Simulation summary

NbAl3 [I4/mmm], N(i) migration, at the highest saddle for diffusion in three dimensions, N next to 3 Al and 1 Nb / r²SCAN / d_min(N-Al): 1.77 Å / d_min(N-Nb): 2.12 Å / distance from N to the nearest ideal Al lattice site: 1.44 Å / N jump distance: 1.72 Å